DFT results

Compound  System  Theory  Result
single gas-phase pair of neutral Ar and Ni atoms  different orbitals for different spins, lowest state found  scalar-relativistic r²SCAN  ⟨S^2⟩ at 1.1 Å separation 0.00; ⟨S^2⟩ at 1.2 Å separation 0.00; ⟨S^2⟩ at 1.3 Å separation 0.00; ⟨S^2⟩ at 1.4 Å separation 0.00; ⟨S^2⟩ at 1.5 Å separation 0.00; ⟨S^2⟩ at 1.6 Å separation 0.00
single gas-phase pair of neutral Ga and Sb atoms  different orbitals for different spins, lowest state found  scalar-relativistic r²SCAN  ⟨S^2⟩ at 1.3 Å separation 0.00; ⟨S^2⟩ at 1.4 Å separation 0.00; ⟨S^2⟩ at 1.5 Å separation 0.00; ⟨S^2⟩ at 1.6 Å separation 0.00; ⟨S^2⟩ at 1.8 Å separation 0.00; ⟨S^2⟩ at 2 Å separation 0.00